[HSE06] Li2ThF6 in I4/m: enthalpy of formation = -3.70 eV per atom
[r2SCAN] Ni3SiH in P4/mbm: modulus of elasticity in shear = 74 GPa, Young's modulus = 200 GPa
[r2SCAN] RbB3O5 (rubidium triborate) in Cc: net magnetic moment μ = 0.00 Bohr magnetons per atom
[r2SCAN] LiNpO3 in Cmcm: compression modulus = 143 GPa
[r2SCAN] W3B8 in Fmmm: modulus of elasticity in shear = 229 GPa, Young's modulus = 551 GPa
[r²SCAN+U] K2MnCl4 in I-42m: theoretical energy band gap = 4.47 eV
[PBE] PdNb2S5 in C2/m: cell volume per atom = 19.5 Å3/atom
[r2SCAN] LiCaClF2 in P4/nmm: cell volume per atom = 15.7 Å3/atom
[r²SCAN+rVV10] LiCu2As2 in I4/mmm: cell volume per atom = 16.3 Å3/atom
[r2SCAN] La2PtSi2 in Cmcm: enthalpy of formation = -1.04 eV per atom
[PBE] Cs2NiAs2 in Cmcm: net magnetic moment μ = 0.00 Bohr magnetons per atom
[HSE06] CsCuI2 in I-4m2: theoretical energy band gap = 3.27 eV